DFT results

Formula  Symmetry  Method  Eg (r2SCAN, no SOC) [eV]
cesium tin oxide Cs2Sn2O3  I2_13  DFT (r2SCAN)  1.74